Relaxed structures from a DFT study of Ru substituting for Ni at the coincidence interface of NiAl(110) with O-terminated α-quartz SiO2(0001)

They can include metastable forms and reference structures, such as a clean host or a free molecule. Learned potentials proposed many of the starting structures, and made any amorphous part.

A periodic cell (Al92Ni91O96RuSi40), relaxed in r2SCAN with the first 54 atoms held:
320
Lattice="8.5906 0 0 0 20.2483 0 -0.2055 -1.1179 22.9978" pbc="T T T"
Al 0.323 1.729 0.011
Al 5.979 9.548 0.025
Al 0.394 13.598 -0.001
Ni 4.376 11.595 0.145
Ni 4.623 15.631 0.084
Ni 7.573 15.771 0.084
Al 6.074 5.73 0.183
Ni 1.766 19.882 0.2
Ni 4.412 19.917 0.238
Ni 7.407 20.069 0.189
Ni 7.306 3.6 0.286
Ni 2.131 4.267 0.263
Ni 1.568 7.398 0.301
Ni 7.726 11.599 0.334
Ni 4.506 3.777 0.377
Ni 7.671 7.635 0.387
Ni 3.167 9.546 0.438
Ni 1.755 11.624 0.533
O 2.204 10.683 20.132
Si 1.721 12.199 20.113
Si 6.151 -0.818 20.418
Si 1.805 7.101 20.401
Si 5.924 9.851 20.381
Si 6.051 14.707 20.443
Si 1.688 17.089 20.406
Si 5.831 4.633 20.533
Si 1.35 2.234 20.606
O 5.475 0.411 21.19
O 1.165 8.38 21.202
O 6.087 8.532 21.294
O 2.344 15.921 21.348
O 1.01 3.581 21.419
O 5.422 11.062 21.354
O 6.557 13.489 21.383
O 5.229 15.69 21.448
O 6.41 18.176 21.432
O 2.326 6.003 21.451
Al 2.36 9.73 21.535
O 0.728 17.831 21.503
O 6.87 3.853 21.569
O 1.46 12.817 21.64
O 1.416 0.973 21.668
O 4.889 5.296 21.715
Al -0.101 4.444 22.546
Al 3.287 5 22.596
Al 5.874 12.322 22.563
Al 5.809 16.915 22.613
Al 5.644 0.659 22.918
Al 0.334 8.46 22.94
Al 3.006 16.685 22.894
Al 0.069 16.781 22.876
Al 2.833 0.674 22.972
Al 2.891 12.56 22.989
Ni 1.487 14.754 22.977
Ni 4.697 13.73 1.824
Ni 4.663 17.79 1.837
Ni 7.374 17.802 1.759
Ni 7.428 13.735 1.924
Al 3.174 15.744 1.94
Ni 1.735 17.768 1.904
Ni 7.424 1.648 2.007
Al 0.368 3.652 2.032
Al 0.329 15.733 1.967
Al 6.057 15.757 1.974
Ni 1.721 1.553 2.067
Ni 4.571 1.603 2.081
Ni 7.557 5.648 2.067
Ni 4.5 5.672 2.068
Al 6.017 7.646 2.093
Al 3.201 7.733 2.055
Ni 7.482 9.666 2.051
Al 6.045 11.707 2.065
Ni 1.758 13.704 2.097
Al 0.264 19.818 2.051
Al 3.126 19.811 2.124
Al 6.01 19.858 2.067
Al 5.999 3.657 2.201
Ni 1.768 5.7 2.183
Ni 4.725 9.702 2.191
Al 3.27 11.682 2.248
Al 3.119 3.588 2.251
Al 0.367 7.694 2.271
Ni 1.688 9.714 2.309
Al 0.285 11.713 2.317
Al 0.267 17.768 3.916
Al 3.188 17.767 3.939
Al 6.031 13.743 4.044
Ni 1.752 15.744 3.953
Ni 7.456 15.746 3.994
Ni 4.624 15.767 3.977
Al 6.045 17.788 3.961
Al 0.284 1.588 4.099
Al 3.146 1.574 4.14
Al 6.039 1.59 4.117
Ni 7.499 3.612 4.09
Al 0.32 5.635 4.149
Al 6.038 5.628 4.113
Ni 4.611 7.647 4.083
Ni 7.447 7.624 4.132
Al 0.298 13.745 4.108
Al 3.221 13.741 4.076
Ni 1.688 19.803 4.078
Ni 4.604 19.797 4.066
Ni 7.462 19.822 4.092
Ni 1.69 3.606 4.178
Ni 4.595 3.605 4.174
Al 3.165 5.639 4.163
Ni 1.798 7.678 4.169
Al 0.284 9.693 4.217
Al 3.215 9.69 4.195
Al 6.074 9.677 4.162
Ni 1.776 11.711 4.235
Ni 4.666 11.705 4.213
Ni 7.422 11.741 4.211
Ni 1.722 17.784 5.88
Al 0.358 15.739 6.038
Al 3.141 15.75 6.029
Al 6.034 15.751 6.042
Ni 7.493 17.745 5.98
Ni 4.576 17.788 5.997
Ni 4.608 1.588 6.148
Ni 4.608 5.616 6.142
Al 6.035 7.649 6.142
Ni 1.771 13.71 6.146
Al 0.299 19.799 6.123
Al 3.139 19.809 6.082
Al 6.037 19.799 6.09
Ni 1.696 1.568 6.185
Ni 7.483 1.571 6.2
Al 0.324 3.612 6.197
Al 3.136 3.605 6.175
Al 6.061 3.596 6.171
Ni 7.496 5.631 6.169
Ni 1.724 5.664 6.182
Al 0.312 7.676 6.17
Al 3.2 7.666 6.152
Ni 1.746 9.71 6.214
Ni 4.638 9.682 6.215
Ni 7.465 9.689 6.188
Al 0.298 11.718 6.236
Al 3.208 11.712 6.213
Al 6.054 11.734 6.238
Ni 4.613 13.739 6.152
Ni 7.464 13.743 6.168
Ni 4.491 15.783 8.024
Ni 7.589 15.755 8.021
Al 6.034 17.747 7.963
Al 0.361 17.761 7.955
Al 3.084 17.785 7.953
Al 3.16 1.565 8.111
Al 3.171 5.643 8.138
Al 6.058 5.66 8.125
Ni 1.799 7.689 8.132
Ni 4.548 19.773 8.062
Ni 7.472 19.764 8.144
Al 6.043 1.493 8.202
Ni 4.556 3.592 8.169
Ni 4.599 7.663 8.159
Ni 7.44 7.693 8.153
Al 0.295 9.697 8.204
Al 3.19 9.688 8.187
Al 6.067 9.704 8.174
Al 0.365 13.726 8.15
Al 3.218 13.721 8.196
Al 5.965 13.826 8.233
Ni 1.731 19.825 8.241
Al 0.296 1.544 8.264
Ni 1.764 3.622 8.317
Ru 7.517 3.611 8.273
Al 0.297 5.715 8.257
Ni 1.796 11.727 8.258
Ni 4.633 11.705 8.262
Ni 7.402 11.769 8.344
Ni 1.783 15.699 8.283
Ni 6.078 15.823 9.848
Ni 4.551 17.731 9.762
Ni 7.473 17.811 9.795
Ni 7.495 13.802 9.941
Ni 4.535 1.569 10.033
Ni 1.816 5.669 10.04
Ni 4.638 5.711 9.993
Ni 4.667 9.665 10.022
Ni 1.687 17.788 9.953
Ni 1.855 1.572 10.074
Al 5.934 3.605 10.143
Ni 0.345 7.647 10.063
Ni 7.451 9.609 10.098
Ni 1.727 9.728 10.056
Ni 1.79 13.654 10.102
Ni 7.373 1.634 10.237
Ni 7.364 5.649 10.178
Al 6.055 7.689 10.233
Ni 5.916 19.704 10.175
Al 0.14 -0.414 10.334
Al 3.257 11.633 10.349
Al 0.303 11.757 10.328
Al 0.243 15.848 10.318
Al 3.293 15.799 10.349
Al 3.136 7.705 10.432
Al 3.308 19.718 10.448
Al 3.235 3.662 10.529
Al 0.39 3.603 10.593
Al 6.042 11.738 10.567
O 4.572 12.354 11.627
O 7.632 11.303 11.701
O 3.156 14.541 11.659
Al 6.004 17.492 11.661
O 0.2 15.334 12.026
Al 5.52 0.861 12.105
Al 0.941 8.05 12.214
Al 1.373 18.342 12.172
O 0.341 -0.442 12.312
O 3.614 4.139 12.293
O 0.631 4.195 12.297
Al 5.265 5.417 12.305
O 7.073 5.623 12.316
O 2.765 7.976 12.31
O 7.146 1.425 12.537
O 2.925 19.192 12.525
Si 3.95 13.515 12.655
O 4.627 17.159 12.714
O 7.242 17.379 12.887
O 0.457 9.435 13.111
O 4.515 1.742 13.212
Si 8.354 5.199 13.182
O 4.99 6.874 13.175
Si 8.147 10.742 13.186
Si 8.213 16.179 13.238
Si 8.295 0.659 13.349
Si 4.031 18.427 13.438
Si 4.021 3.191 13.545
O 5.136 14.279 13.477
Si 3.824 7.852 13.558
O 0.636 6.612 13.697
O 2.965 12.721 13.707
O 1 17.231 13.68
O 5.238 19.528 13.72
O 0.407 11.974 13.824
O 0.794 1.705 13.915
O 5.292 4.219 13.961
O 4.415 9.29 14.01
O 6.805 10.424 14.004
O 7.567 15.188 14.352
O 7.636 -0.124 14.625
O 7.803 4.593 14.599
O 2.927 3.089 14.725
Si 1.765 12.188 14.689
O 2.99 7.197 14.782
Si 6.09 14.6 14.765
O 3.295 17.953 14.807
Si 5.712 9.671 14.9
Si 6.157 -0.573 15.088
Si 1.822 17.391 15.135
Si 1.72 2.102 15.177
Si 6.329 4.414 15.235
Si 1.458 6.947 15.166
O 2.034 10.777 15.462
O 6.301 8.326 15.596
O 6.247 13.201 15.552
O 1.738 15.916 15.695
O 2.204 0.697 15.809
O 0.939 8.316 15.849
O 1.519 13.306 15.83
O 5.445 15.702 15.769
O 6.146 18.266 15.836
O 5.463 0.56 15.991
O 5.865 5.717 16.046
O 5.291 10.728 16.034
O 6.223 3.089 16.119
O 1.403 5.656 16.115
O 1.141 18.486 16.088
O 0.963 2.979 16.31
Si 1.54 9.676 16.558
Si 6.065 7.184 16.712
Si 5.727 12.145 16.662
Si 1.573 14.657 16.693
Si 5.758 16.971 16.73
Si 1.699 -0.43 16.852
Si 5.672 1.825 16.964
Si 1.23 4.369 17.093
O 2.824 9.272 17.446
O 4.389 12.667 17.386
O 0.353 10.272 17.483
O 0.195 14.79 17.528
O 4.25 2.209 17.629
O 7.391 7.088 17.64
O 4.759 7.509 17.592
O 2.87 14.745 17.646
O 4.406 17.234 17.588
O 0.45 0.128 17.683
O 6.921 11.957 17.712
O 7.053 16.738 17.672
O 2.972 -0.802 17.755
O -0.126 4.646 17.941
O 2.567 4.22 18.025
O 6.752 1.444 18.078
Si 3.86 8.552 18.445
Si 3.839 13.74 18.449
Si 8.049 11.145 18.517
Si 8.14 15.9 18.521
Si 3.869 18.397 18.592
Si 3.598 3.176 18.746
Si 7.95 5.994 18.688
Si 8.036 0.765 18.762
O 0.803 16.753 19.088
O 4.816 9.606 19.202
O 0.373 12.286 19.234
O 5.108 14.422 19.159
O 5.207 19.071 19.155
O 0.653 6.56 19.434
O 0.185 1.961 19.542
O 4.845 3.888 19.505
O 3.048 7.689 19.554
O 7.331 10.213 19.628
O 2.931 13.097 19.59
O 6.739 5.652 19.697
O 7.59 -0.397 19.78
O 2.768 2.322 19.834
O 7.416 15.316 19.828
O 2.962 17.903 19.827

A periodic cell (Al92Ni91O96RuSi40), relaxed in r2SCAN with the first 54 atoms held:
320
Lattice="8.5906 0 0 0 20.2483 0 -0.2055 -1.1179 22.9978" pbc="T T T"
Al 0.323 1.729 0.011
Al 5.979 9.548 0.025
Al 0.394 13.598 -0.001
Ni 4.376 11.595 0.145
Ni 4.623 15.631 0.084
Ni 7.573 15.771 0.084
Al 6.074 5.73 0.183
Ni 1.766 19.882 0.2
Ni 4.412 19.917 0.238
Ni 7.407 20.069 0.189
Ni 7.306 3.6 0.286
Ni 2.131 4.267 0.263
Ni 1.568 7.398 0.301
Ni 7.726 11.599 0.334
Ni 4.506 3.777 0.377
Ni 7.671 7.635 0.387
Ni 3.167 9.546 0.438
Ni 1.755 11.624 0.533
O 2.204 10.683 20.132
Si 1.721 12.199 20.113
Si 6.151 -0.818 20.418
Si 1.805 7.101 20.401
Si 5.924 9.851 20.381
Si 6.051 14.707 20.443
Si 1.688 17.089 20.406
Si 5.831 4.633 20.533
Si 1.35 2.234 20.606
O 5.475 0.411 21.19
O 1.165 8.38 21.202
O 6.087 8.532 21.294
O 2.344 15.921 21.348
O 1.01 3.581 21.419
O 5.422 11.062 21.354
O 6.557 13.489 21.383
O 5.229 15.69 21.448
O 6.41 18.176 21.432
O 2.326 6.003 21.451
Al 2.36 9.73 21.535
O 0.728 17.831 21.503
O 6.87 3.853 21.569
O 1.46 12.817 21.64
O 1.416 0.973 21.668
O 4.889 5.296 21.715
Al -0.101 4.444 22.546
Al 3.287 5 22.596
Al 5.874 12.322 22.563
Al 5.809 16.915 22.613
Al 5.644 0.659 22.918
Al 0.334 8.46 22.94
Al 3.006 16.685 22.894
Al 0.069 16.781 22.876
Al 2.833 0.674 22.972
Al 2.891 12.56 22.989
Ni 1.487 14.754 22.977
Ni 4.699 13.734 1.822
Ni 4.659 17.791 1.837
Ni 7.376 17.811 1.773
Ni 7.426 13.739 1.919
Al 3.173 15.747 1.942
Ni 1.736 17.776 1.898
Ni 7.422 1.65 2.007
Al 0.362 3.655 2.034
Al 0.329 15.738 1.969
Al 6.057 15.761 1.975
Al 0.268 19.823 2.046
Ni 1.72 1.559 2.067
Ni 4.567 1.609 2.074
Ni 4.495 5.673 2.066
Ni 7.558 5.654 2.065
Al 6.007 7.649 2.082
Al 3.196 7.736 2.059
Ni 7.481 9.663 2.056
Al 6.046 11.711 2.068
Ni 1.756 13.709 2.096
Al 3.125 19.815 2.123
Al 6.002 19.863 2.061
Al 6.002 3.661 2.203
Ni 1.765 5.701 2.182
Ni 4.721 9.71 2.189
Al 3.271 11.691 2.249
Al 3.116 3.594 2.25
Al 0.374 7.7 2.269
Ni 1.69 9.724 2.31
Al 0.281 11.72 2.318
Al 0.272 17.77 3.918
Al 3.182 17.773 3.94
Al 6.031 13.75 4.041
Ni 1.752 15.746 3.958
Ni 4.619 15.774 3.977
Ni 7.455 15.757 3.997
Al 6.036 17.792 3.962
Al 0.279 1.593 4.092
Al 3.141 1.582 4.136
Al 6.035 1.595 4.109
Ni 7.495 3.62 4.112
Al 0.319 5.646 4.144
Al 6.033 5.634 4.107
Ni 7.438 7.645 4.104
Ni 4.611 7.653 4.081
Al 3.216 13.749 4.081
Al 0.299 13.753 4.112
Ni 1.686 19.814 4.073
Ni 4.599 19.805 4.063
Ni 7.457 19.812 4.065
Ni 1.682 3.612 4.175
Ni 4.59 3.612 4.168
Al 3.161 5.646 4.166
Ni 1.798 7.701 4.184
Al 0.287 9.702 4.214
Al 3.215 9.697 4.198
Al 6.067 9.688 4.156
Ni 1.778 11.721 4.229
Ni 4.66 11.713 4.222
Ni 7.421 11.745 4.225
Ni 1.721 17.802 5.885
Al 0.357 15.753 6.041
Al 3.136 15.762 6.033
Al 6.031 15.77 6.041
Ni 4.569 17.802 6
Ni 7.491 17.764 5.979
Ni 4.605 1.609 6.141
Ni 7.49 5.639 6.141
Al 6.032 7.636 6.13
Ni 4.62 13.758 6.142
Al 0.292 19.812 6.109
Al 3.136 19.827 6.079
Al 6.033 19.812 6.078
Ni 1.68 1.585 6.18
Ni 7.479 1.581 6.178
Al 0.301 3.621 6.211
Al 3.123 3.609 6.166
Al 6.067 3.6 6.175
Ni 4.61 5.6 6.155
Ni 1.713 5.656 6.184
Al 0.309 7.667 6.159
Al 3.201 7.654 6.16
Ni 1.748 9.701 6.223
Ni 4.642 9.67 6.212
Ni 7.455 9.675 6.166
Al 0.283 11.722 6.234
Al 3.219 11.712 6.22
Al 6.052 11.737 6.25
Ni 1.765 13.713 6.167
Ni 7.458 13.762 6.161
Ni 4.488 15.802 8.028
Ni 7.583 15.779 8.021
Al 0.355 17.784 7.954
Al 3.082 17.807 7.957
Al 6.031 17.771 7.963
Al 3.148 1.579 8.106
Ni 4.542 3.594 8.142
Al 3.161 5.626 8.146
Al 6.083 5.612 8.11
Ni 1.789 7.66 8.14
Ni 7.44 7.658 8.124
Ni 4.55 19.791 8.056
Ni 7.469 19.798 8.132
Al 6.039 1.528 8.154
Al 0.284 1.579 8.237
Al 0.281 5.673 8.232
Ni 4.612 7.642 8.159
Al 3.204 9.647 8.21
Al 0.275 9.655 8.201
Al 6.075 9.682 8.164
Al 0.343 13.773 8.175
Al 3.229 13.756 8.203
Al 5.971 13.843 8.223
Ni 1.719 19.84 8.22
Ni 1.722 3.619 8.298
Ni 7.543 3.601 8.266
Ru 1.772 11.722 8.29
Ni 4.655 11.699 8.289
Ni 1.782 15.728 8.291
Ni 7.397 11.772 8.373
Ni 6.072 15.851 9.847
Ni 4.55 17.764 9.763
Ni 7.472 17.839 9.793
Ni 4.558 1.58 9.997
Ni 1.777 5.643 10.03
Ni 4.666 5.685 9.967
Ni 4.71 9.63 10.04
Ni 7.459 13.827 9.966
Ni 1.679 17.822 9.958
Ni 1.831 1.583 10.057
Ni 7.377 1.64 10.141
Al 5.965 3.59 10.076
Ni 7.391 5.569 10.148
Ni 0.314 7.616 10.068
Ni 7.438 9.583 10.103
Ni 1.689 9.662 10.081
Al 6.093 7.639 10.227
Ni 1.818 13.684 10.158
Ni 5.922 19.732 10.174
Al 0.128 -0.385 10.347
Al 0.236 15.878 10.311
Al 3.295 -0.498 10.431
Al 3.152 7.661 10.423
Al 3.267 11.579 10.387
Al 0.288 11.779 10.364
Al 3.29 15.835 10.361
Al 3.245 3.66 10.499
Al 0.394 3.579 10.614
Al 6.044 11.724 10.596
O 4.559 12.35 11.64
O 7.642 11.314 11.724
O 3.145 14.549 11.659
Al 6.006 17.519 11.661
O 0.19 15.34 12.014
Al 5.54 0.893 12.088
Al 0.941 8.036 12.213
Al 1.364 18.368 12.183
O 0.313 -0.426 12.317
O 3.634 4.136 12.269
O 0.65 4.185 12.314
Al 5.268 5.386 12.288
O 7.076 5.589 12.3
O 2.769 7.942 12.297
O 7.11 1.448 12.649
O 2.909 19.206 12.554
Si 3.938 13.521 12.658
O 4.611 17.172 12.685
O 7.231 17.377 12.895
O 0.487 9.437 13.108
O 4.454 1.716 13.164
Si 8.354 5.186 13.183
O 4.989 6.836 13.171
Si 8.159 10.73 13.2
Si 8.209 16.18 13.234
Si 8.279 0.656 13.387
Si 4.024 18.428 13.442
Si 4.013 3.175 13.526
Si 3.829 7.824 13.547
O 5.125 14.287 13.474
O 0.629 6.608 13.695
O 2.954 12.727 13.711
O 0.993 17.229 13.679
O 5.24 19.51 13.735
O 0.404 11.967 13.846
O 0.798 1.69 13.936
O 5.3 4.18 13.949
O 4.422 9.266 13.99
O 6.817 10.393 14.007
O 7.564 15.179 14.343
O 7.799 4.593 14.603
O 7.654 -0.165 14.658
O 2.929 3.091 14.715
Si 1.767 12.183 14.702
O 2.987 7.187 14.776
Si 6.086 14.596 14.761
O 3.3 17.921 14.807
Si 5.708 9.653 14.895
Si 6.159 -0.587 15.098
Si 1.819 17.382 15.134
Si 1.731 2.098 15.184
Si 6.323 4.399 15.229
Si 1.456 6.941 15.164
O 2.046 10.771 15.468
O 6.241 13.191 15.538
O 6.29 8.311 15.598
O 1.72 15.908 15.696
O 2.222 0.698 15.822
O 0.941 8.314 15.846
O 1.522 13.297 15.845
O 5.445 15.693 15.773
O 6.135 18.259 15.859
O 5.465 0.56 15.985
O 5.845 5.703 16.035
O 5.281 10.721 16.016
O 6.23 3.084 16.128
O 1.4 5.654 16.117
O 1.15 18.484 16.086
O 0.975 2.976 16.316
Si 1.548 9.667 16.559
Si 6.058 7.163 16.709
Si 5.726 12.134 16.651
Si 1.575 14.653 16.7
Si 5.755 16.958 16.74
Si 1.709 -0.435 16.854
Si 5.676 1.818 16.965
Si 1.237 4.367 17.096
O 2.831 9.258 17.443
O 4.395 12.658 17.387
O 0.363 10.263 17.488
O 0.201 14.778 17.543
O 4.255 2.203 17.633
O 7.391 7.066 17.627
O 4.762 7.492 17.602
O 2.88 14.743 17.641
O 4.407 17.212 17.607
O 0.464 0.121 17.692
O 6.928 11.94 17.692
O 7.056 16.724 17.673
O 2.983 -0.814 17.752
O 2.578 4.223 18.024
O -0.116 4.636 17.952
O 6.757 1.43 18.076
Si 3.866 8.543 18.448
Si 3.844 13.735 18.446
Si 8.053 11.139 18.514
Si 8.144 15.894 18.527
Si 3.873 18.388 18.597
Si 3.602 3.173 18.746
Si 7.953 5.986 18.688
Si 8.042 0.758 18.763
O 0.806 16.752 19.087
O 4.819 9.603 19.199
O 0.372 12.283 19.233
O 5.112 14.417 19.158
O 5.21 19.066 19.155
O 0.653 6.566 19.43
O 0.184 1.959 19.544
O 4.848 3.885 19.506
O 3.052 7.689 19.561
O 7.331 10.214 19.627
O 2.93 13.097 19.586
O 6.742 5.651 19.699
O 7.593 -0.4 19.785
O 2.768 2.323 19.834
O 7.418 15.317 19.836
O 2.963 17.906 19.834

A periodic cell (Al92Ni91O96RuSi40), relaxed in r2SCAN with the first 54 atoms held:
320
Lattice="8.5906 0 0 0 20.2483 0 -0.2055 -1.1179 22.9978" pbc="T T T"
Al 0.323 1.729 0.011
Al 5.979 9.548 0.025
Al 0.394 13.598 -0.001
Ni 4.376 11.595 0.145
Ni 4.623 15.631 0.084
Ni 7.573 15.771 0.084
Al 6.074 5.73 0.183
Ni 1.766 19.882 0.2
Ni 4.412 19.917 0.238
Ni 7.407 20.069 0.189
Ni 7.306 3.6 0.286
Ni 2.131 4.267 0.263
Ni 1.568 7.398 0.301
Ni 7.726 11.599 0.334
Ni 4.506 3.777 0.377
Ni 7.671 7.635 0.387
Ni 3.167 9.546 0.438
Ni 1.755 11.624 0.533
O 2.204 10.683 20.132
Si 1.721 12.199 20.113
Si 6.151 -0.818 20.418
Si 1.805 7.101 20.401
Si 5.924 9.851 20.381
Si 6.051 14.707 20.443
Si 1.688 17.089 20.406
Si 5.831 4.633 20.533
Si 1.35 2.234 20.606
O 5.475 0.411 21.19
O 1.165 8.38 21.202
O 6.087 8.532 21.294
O 2.344 15.921 21.348
O 1.01 3.581 21.419
O 5.422 11.062 21.354
O 6.557 13.489 21.383
O 5.229 15.69 21.448
O 6.41 18.176 21.432
O 2.326 6.003 21.451
Al 2.36 9.73 21.535
O 0.728 17.831 21.503
O 6.87 3.853 21.569
O 1.46 12.817 21.64
O 1.416 0.973 21.668
O 4.889 5.296 21.715
Al -0.101 4.444 22.546
Al 3.287 5 22.596
Al 5.874 12.322 22.563
Al 5.809 16.915 22.613
Al 5.644 0.659 22.918
Al 0.334 8.46 22.94
Al 3.006 16.685 22.894
Al 0.069 16.781 22.876
Al 2.833 0.674 22.972
Al 2.891 12.56 22.989
Ni 1.487 14.754 22.977
Ni 4.696 13.734 1.826
Ni 4.661 17.79 1.838
Ni 7.377 17.813 1.772
Ni 7.429 13.739 1.921
Al 3.173 15.747 1.944
Ni 1.737 17.77 1.904
Ni 7.423 1.651 2.006
Al 0.364 3.655 2.037
Al 0.331 15.737 1.971
Al 6.059 15.76 1.975
Al 0.269 19.82 2.046
Ni 1.722 1.558 2.06
Ni 4.567 1.609 2.072
Ni 4.496 5.673 2.067
Ni 7.558 5.653 2.066
Al 3.2 7.736 2.055
Al 6.009 7.65 2.084
Ni 7.482 9.664 2.057
Al 6.047 11.712 2.067
Ni 1.758 13.703 2.094
Al 3.126 19.812 2.123
Al 6.004 19.863 2.061
Al 6.003 3.662 2.202
Ni 1.768 5.703 2.183
Ni 4.723 9.711 2.189
Al 3.269 11.691 2.25
Al 3.115 3.594 2.254
Al 0.373 7.7 2.266
Ni 1.692 9.723 2.311
Al 0.285 11.72 2.318
Al 0.28 17.773 3.931
Al 6.033 13.75 4.046
Ni 1.753 15.763 3.968
Ni 4.62 15.775 3.979
Ni 7.459 15.754 3.997
Al 3.18 17.776 3.95
Al 6.041 17.79 3.955
Al 0.277 1.594 4.086
Al 3.148 1.584 4.132
Al 6.037 1.597 4.104
Ni 7.492 3.623 4.115
Al 0.321 5.643 4.143
Al 6.035 5.641 4.107
Ni 4.609 7.656 4.082
Ni 7.444 7.65 4.106
Al 3.218 13.75 4.08
Al 0.301 13.754 4.112
Ni 1.689 19.812 4.072
Ni 4.599 19.804 4.065
Ni 7.463 19.811 4.07
Ni 1.684 3.598 4.194
Ni 4.597 3.617 4.17
Al 3.165 5.644 4.167
Ni 1.8 7.684 4.167
Al 0.289 9.703 4.215
Al 3.215 9.698 4.197
Al 6.069 9.69 4.16
Ni 1.776 11.721 4.239
Ni 4.666 11.715 4.215
Ni 7.424 11.746 4.218
Ni 1.727 17.828 5.941
Al 0.356 15.748 6.044
Al 6.037 15.749 6.044
Al 3.144 15.756 6.034
Ni 4.586 17.787 5.988
Ni 7.481 17.753 5.972
Ni 4.62 1.631 6.132
Ni 7.492 5.659 6.14
Al 6.034 7.655 6.131
Al 0.277 19.823 6.114
Al 3.162 19.838 6.08
Al 6.036 19.816 6.076
Ni 1.682 1.61 6.161
Ni 7.474 1.603 6.17
Al 0.301 3.64 6.22
Al 3.127 3.628 6.171
Al 6.072 3.622 6.179
Ni 4.612 5.617 6.157
Ni 1.715 5.679 6.181
Al 0.312 7.687 6.157
Al 3.2 7.67 6.154
Ni 1.75 9.718 6.218
Ni 4.637 9.685 6.215
Ni 7.465 9.698 6.178
Al 0.3 11.723 6.241
Al 3.21 11.716 6.217
Al 6.053 11.739 6.242
Ni 1.771 13.717 6.159
Ni 4.615 13.744 6.154
Ni 7.467 13.748 6.174
Al 6.036 17.742 7.949
Ni 7.588 15.747 8.032
Ni 4.496 15.774 8.035
Al 0.336 17.744 7.974
Al 3.113 17.758 7.974
Al 3.165 1.614 8.102
Ni 4.545 3.617 8.147
Al 6.089 5.634 8.114
Al 3.159 5.651 8.148
Ni 1.789 7.693 8.131
Ni 7.445 7.681 8.125
Ni 4.595 19.791 8.072
Ni 7.43 19.796 8.146
Al 0.277 1.604 8.248
Al 6.042 1.557 8.154
Al 0.284 5.699 8.231
Ni 4.61 7.658 8.154
Al 0.292 9.697 8.201
Al 3.195 9.68 8.193
Al 6.072 9.695 8.168
Al 0.363 13.714 8.162
Al 3.225 13.713 8.204
Al 5.969 13.817 8.24
Ru 1.734 19.814 8.206
Ni 1.723 3.648 8.304
Ni 7.551 3.621 8.281
Ni 1.803 11.721 8.264
Ni 4.636 11.696 8.267
Ni 1.779 15.682 8.26
Ni 7.399 11.762 8.351
Ni 4.589 17.742 9.773
Ni 7.438 17.812 9.806
Ni 6.076 15.808 9.862
Ni 4.568 1.591 10.009
Ni 1.774 5.666 10.034
Ni 4.666 5.705 9.968
Ni 4.683 9.645 10.024
Ni 7.499 13.797 9.952
Ni 1.686 17.725 9.976
Ni 1.851 1.627 10.07
Al 5.967 3.617 10.082
Ni 0.324 7.64 10.062
Ni 7.447 9.604 10.091
Ni 1.722 9.71 10.054
Ni 1.799 13.638 10.114
Ni 7.355 1.651 10.157
Ni 7.403 5.601 10.15
Al 6.086 7.663 10.225
Ni 5.92 19.728 10.203
Al 0.113 -0.398 10.329
Al 0.306 11.743 10.33
Al 0.236 15.842 10.342
Al 3.144 7.682 10.421
Al 3.263 11.611 10.353
Al 3.284 15.815 10.367
Al 3.312 19.73 10.434
Al 3.244 3.679 10.509
Al 0.402 3.588 10.625
Al 6.045 11.728 10.574
O 4.574 12.343 11.631
O 7.633 11.305 11.706
O 3.153 14.528 11.653
Al 6 17.477 11.681
O 0.173 15.31 12.046
Al 5.532 0.888 12.107
Al 0.941 8.04 12.21
Al 1.355 18.332 12.169
O 0.329 -0.434 12.291
O 0.649 4.193 12.324
O 3.641 4.158 12.278
Al 5.265 5.399 12.29
O 7.073 5.594 12.306
O 2.768 7.96 12.297
O 2.913 19.198 12.499
O 7.117 1.439 12.634
Si 3.95 13.507 12.654
O 4.606 17.162 12.714
O 7.228 17.365 12.912
O 0.467 9.433 13.103
O 4.459 1.735 13.176
Si 8.351 5.195 13.189
O 4.989 6.853 13.167
Si 8.151 10.736 13.187
Si 8.204 16.167 13.257
Si 8.288 0.644 13.367
Si 4.016 18.441 13.427
Si 4.012 3.192 13.534
Si 3.827 7.837 13.547
O 5.134 14.278 13.474
O 0.628 6.615 13.697
O 2.966 12.715 13.707
O 0.985 17.229 13.688
O 5.232 19.528 13.719
O 0.407 11.969 13.827
O 0.801 1.678 13.927
O 5.297 4.194 13.963
O 4.421 9.276 13.994
O 6.812 10.411 14.007
O 7.561 15.18 14.377
O 7.656 -0.184 14.632
O 7.799 4.601 14.61
O 2.919 3.099 14.714
Si 1.765 12.185 14.69
O 2.987 7.194 14.773
Si 6.079 14.591 14.772
O 3.277 17.974 14.795
Si 5.712 9.658 14.895
Si 6.16 -0.589 15.085
Si 1.814 17.396 15.139
Si 1.726 2.098 15.179
Si 6.324 4.407 15.239
Si 1.457 6.946 15.163
O 2.037 10.777 15.466
O 6.23 13.188 15.549
O 6.297 8.312 15.591
O 1.744 15.921 15.7
O 2.22 0.701 15.821
O 0.941 8.316 15.848
O 1.519 13.309 15.825
O 5.428 15.689 15.777
O 6.124 18.254 15.839
O 5.481 0.562 15.979
O 5.848 5.707 16.048
O 5.285 10.713 16.029
O 6.233 3.088 16.132
O 1.404 5.656 16.114
O 1.14 18.487 16.1
O 0.965 2.977 16.308
Si 1.543 9.673 16.559
Si 6.06 7.173 16.71
Si 5.721 12.129 16.662
Si 1.578 14.657 16.692
Si 5.748 16.959 16.734
Si 1.706 -0.428 16.858
Si 5.678 1.819 16.964
Si 1.234 4.368 17.09
O 2.827 9.268 17.446
O 4.387 12.648 17.396
O 0.357 10.266 17.486
O 0.201 14.789 17.53
O 4.254 2.202 17.628
O 7.391 7.077 17.633
O 4.761 7.505 17.596
O 2.877 14.737 17.641
O 4.401 17.222 17.599
O 0.46 0.133 17.691
O 6.923 11.946 17.704
O 7.051 16.729 17.668
O 2.98 -0.804 17.758
O -0.119 4.641 17.945
O 2.574 4.217 18.019
O 6.75 1.432 18.083
Si 3.862 8.55 18.447
Si 3.842 13.732 18.45
Si 8.051 11.141 18.517
Si 8.141 15.898 18.52
Si 3.871 18.393 18.596
Si 3.601 3.171 18.743
Si 7.952 5.99 18.687
Si 8.038 0.762 18.767
O 0.803 16.754 19.088
O 4.817 9.607 19.201
O 0.373 12.285 19.233
O 5.11 14.417 19.158
O 5.21 19.067 19.155
O 0.653 6.563 19.432
O 0.18 1.963 19.547
O 4.846 3.885 19.506
O 3.05 7.69 19.557
O 7.332 10.213 19.63
O 2.931 13.1 19.595
O 6.741 5.65 19.696
O 7.593 -0.4 19.785
O 2.767 2.321 19.831
O 7.416 15.316 19.828
O 2.962 17.906 19.833
